Computed values

Q: What does DFT (r2SCAN) give for an ordered Ba0.5Sr0.5Te(11-20) slab in R3m, No. 160 (9.4 Å film)?
A: The ionization potential is 4.4 eV.

Task: estimate the DFT (r2SCAN) result for Si5Ge3Sn2 in Cm.
Answer: volume per atom 23 Å³/atom

Task: estimate the DFT (PBEsol) result for the neutral V_Al defect (site 4 of 6) in CoAl11 in P-3m1, No. 164 (48-atom cell) (remark: doubtful).
Answer: net spin magnetic moment per cell 2.494 μB

Task: estimate the r2SCAN+SOC result for the (101) surface of Ta5Nb2 in I4/mmm (9.7 Å film) (remark: doubtful: it includes the strain energy of another functional's geometry).
Answer: E_surf 2.7 J/m2

Q: What does DSH give for shcherbinaite (vanadium pentoxide)?
A: The calculated largest eigenvalue gap in the neighborhood of the Fermi level is 4.621 eV and the calculated E_gap (HOMO-LUMO) is 4.621 eV.
When V2O5 (Pmmn) is measured, the band gap is 2.2 eV (indirect).

Q: What does r2SCAN+D3(BJ) give for the neutral Tl_Ba defect in Ba2TlNbO6 in R-3, No. 148 (30-atom cell, from the pure elements)?
A: The energy of formation is 6.4 eV.

Task: estimate the MS-PBEl result for the (001) surface of Li2SnF6 in P42/mnm (9.2 Å film).
Answer: ionization potential 8.8 eV

Q: What does DFT (r2SCAN) give for Rb2VMnF6 in Fm-3m?
A: The maximum spin magnetic moment on a single atom is 4.593 μB.

Q: What does PET-OMAD-S (machine-learned potential) give for RbGaSbH in P3m1, No. 156?
A: The ΔE_f is -0.3 eV atom⁻¹.

Q: What does r2SCAN+D3(BJ) give for the Se_N defect in AgNCO in P21/m, No. 11 (1 in 12)?
A: The a-axis length is 3.332 Å, the unit cell dimension b is 6.436 Å, the cell length c is 5.535 Å, the d_avg (doped site to nearest atom) is 1.738 Å and the atomic volume change ΔΩ/Ω_0 is 4.542 %.

Task: estimate the hybrid DFT (HSE06) result for the (101) surface of Ta3WRu2 in P4/mmm (12.0 Å film).
Answer: workfunction 4.3 eV

Task: estimate the DFT (r2SCAN) result for a LaNiSiN(1 0 0) slab in P4/nmm, No. 129 (3.8 Å film).
Answer: density of states within about 0.2 eV of the Fermi energy 0.283 states/eV per atom

Q: What does HSEsol+SOC give for D022 TaAl3 in I4/mmm?
A: The density of states within about 0.4 eV of the Fermi energy is 0.118 states/eV per atom.

Task: estimate the DFT (r2SCAN) result for the As_O defect in rutile-type iridium oxide (1 in 16).
Answer: density of states within about 0.4 eV of the Fermi energy 0.461 states/eV per atom

Q: What does N12 give for Ca substituting for Sc (site 1 of 2) in YSc3Sb4 in Cmmm (1 in 12)?
A: The density of states within about 0.4 eV of the Fermi energy is 0.245 states/eV per atom.

Q: What does HSE12s give for the neutral V_Au defect (10-fold site) in Ca3Au8Sn3 in P-1, No. 2 (28-atom cell)?
A: The density of states within about 0.4 eV of the Fermi energy is 0.329 states/eV per atom.

Task: estimate the hybrid DFT (HSE06) result for a TaW6(1 0 0) slab in I4/mmm, No. 139 (7.9 Å film).
Answer: workfunction 4.1 eV

Q: What does PET-OMAD-S+D3(BJ) (machine-learned potential) give for Zn5Hg3Se4Te4 in Cm, No. 8?
A: The K_0 is 45 GPa.

Q: What does DFT (r2SCAN) give for the (101) surface of VMo4GeSi2 in I4/mcm (8.6 Å film)?
A: The density of states within about 0.2 eV of the Fermi energy is 0.695 states/eV per atom.

Q: What does MACE-MPA-0 (machine-learned potential) give for the As_Te defect (site 3 of 4) in MgCd5Se2Te4 in P3m1, No. 156 (1 in 12)?
A: The substitutional energy is 1.0 eV.

Q: What does hybrid DFT (HSE06) give for a neutral Ta vacancy in Ti6TaSiC4 in P-6m2 (48-atom cell)?
A: The density of states within about 0.4 eV of the Fermi energy is 0.296 states/eV per atom.

Task: estimate the rev-vdW-DF2 result for the neutral V_Sn defect in BaMg6Sn2 in P4/mmm, No. 123 (36-atom cell).
Answer: density of states within about 0.4 eV of the Fermi energy 0.368 states/eV per atom

Task: estimate the DFT (r2SCAN) result for an ordered Rb0.5Li0.5Cl(1 0 0) slab in Cmcm, No. 63 (8.2 Å film).
Answer: E_surf 0.2 J/m2

Q: What does DFT (PBEsol) give for the Sb_Sn defect in Nb6FeSn in Pm-3, No. 200 (1 in 4)?
A: The density of states within about 0.4 eV of the Fermi energy is 0.998 states/eV per atom, the spin polarization near E_F is 15.05 %, the net spin magnetic moment per cell is 2.514 μB and the maximum spin magnetic moment on a single atom is 1.025 μB.

Q: What does WC give for a LaZrNbN3(0 1 0) slab in P21/m, No. 11 (9.9 Å film)?
A: The calculated band gap E_g is 0.0 eV.

Q: What does DFT (PBEsol) give for the neutral V_Ca defect (next to 2 Au, 6 Ca and 6 Pt) in Ca6Pt5Au in Immm, No. 71 (24-atom cell)?
A: The density of states within about 0.4 eV of the Fermi energy is 0.329 states/eV per atom.

Q: What does r2SCAN+SOC give for a CaZr5N6(0 1 0) slab in C2/m, No. 12 (4.9 Å film) (remark: doubtful: it includes the strain energy of another functional's geometry)?
A: The E_surf is 3.4 J/m2.

Q: What does revTPSS give for cubic Laves phase TiCo2?
A: The density of states within about 0.4 eV of the Fermi energy is 1.384 states/eV per atom, the spin polarization near E_F is -31.76 % and the maximum spin magnetic moment on a single atom is 0.941 μB.

Q: What does HISS give for a V4AuC2S(11-20) slab in P-6m2, No. 187 (7.5 Å film)?
A: The calculated band gap E_g is 0.0 eV.

Task: estimate the DFT (r2SCAN) result for a CuGe2As3(1 0 0) slab in Imm2, No. 44 (4.0 Å film).
Answer: E_surf 0.6 J/m2

Q: What does v2-sregTM give for an YScInAl(1 1 0) slab in F-43m, No. 216 (12.5 Å film)?
A: The density of states within about 0.2 eV of the Fermi energy is 0.668 states/eV per atom.

Q: What does r2SCANh give for Ba2LaTaO6 in C2/m?
A: The calculated largest eigenvalue gap in the neighborhood of the Fermi level is 4.952 eV and the calculated E_gap (HOMO-LUMO) is 4.952 eV.